{"formula": "F6 Na2 Zr1", "sg": "P-31m, no. 162", "case": "neutral vacancy on the sodium sublattice (V_Na), 27-atom host supercell", "xc": "DFT-PBEsol", "net spin magnetisation per cell [μ_B]": 1, "maximum spin magnetic moment on a single atom [μ_B]": 0.160}